DFT results

Formula & Symmetry & Method & Remark & Result & observed \\
\hline
CaCuO2 & P6122 & r2SCAN+U & - & largest atomic moment 0.60 μB; magnetisation 0.00 T; lead of parallel spins over the best other order -122 meV per magnetic atom & CaCuO2 (P4/mmm): ordered moment 0.51 μB (for Cu) \\
tetragonal Al1 Co4 Mn2 Si1 & #123 & r2SCAN & - & largest atomic moment 3.08 μB; magnetisation 1.18 T; size of the spin polarisation at Fermi level 92 %; lead of parallel spins over the best other order 117 meV per magnetic atom & - \\
SrPbLaFeO6 & P21 & r2SCAN+U & - & largest atomic moment 3.95 μB; magnetisation 0.00 T; lead of parallel spins over the best other order -47 meV per magnetic atom & - \\
orthorhombic Co2 Fe1 Sn3 & #65 & r2SCAN & - & largest atomic moment 2.79 μB; magnetisation 0.00 T; size of the spin polarisation at Fermi level 0.00 %; lead of parallel spins over the best other order -17 meV per magnetic atom & - \\
cubic Pb1 Pr1 Pt1 & #216 & r2SCAN & 4f moments left out; the magnetic order is undecided & largest atomic moment 0.09 μB; magnetisation 0.08 T; size of the spin polarisation at Fermi level 58 %; lead of parallel spins over the best other order 4 meV per magnetic atom & - \\
monoclinic Mo1 O6 Ru1 Sc1 & #7 & r2SCAN & - & largest atomic moment 0.60 μB; magnetisation 0.00 T; lead of parallel spins over the best other order -1 meV per magnetic atom & - \\
monoclinic Hf4 La1 Mo2 & #6 & r2SCAN & - & largest atomic moment 0.08 μB; magnetisation 0.00 T; size of the spin polarisation at Fermi level 1 %; lead of parallel spins over the best other order 7 meV per magnetic atom & - \\
Co3Ni4Pd & R-3m & r2SCAN & - & largest atomic moment 2.00 μB; magnetisation 1.15 T; size of the spin polarisation at Fermi level 69 %; lead of parallel spins over the best other order 93 meV per magnetic atom & - \\
orthorhombic C2 Cr1 Ge2 Mn4 V1 & #38 & r2SCAN & the magnetic order is undecided & largest atomic moment 2.70 μB; magnetisation 1.28 T; size of the spin polarisation at Fermi level 35 %; lead of parallel spins over the best other order 2 meV per magnetic atom & - \\
monoclinic Mn2 Te5 V1 & #15 & r2SCAN+rVV10 & - & largest atomic moment 4.12 μB; magnetisation 0.62 T; size of the spin polarisation at Fermi level 100 %; lead of parallel spins over the best other order 42 meV per magnetic atom & - \\
orthorhombic Fe2 Ga1 Nd6 & #71 & r2SCAN & 4f moments left out & largest atomic moment 2.56 μB; magnetisation 0.00 T; size of the spin polarisation at Fermi level 0.00 %; lead of parallel spins over the best other order -28 meV per magnetic atom & - \\
orthorhombic B2 O6 V3 & #58 & r2SCAN+U & - & largest atomic moment 2.25 μB; magnetisation 0.00 T; lead of parallel spins over the best other order -78 meV per magnetic atom & - \\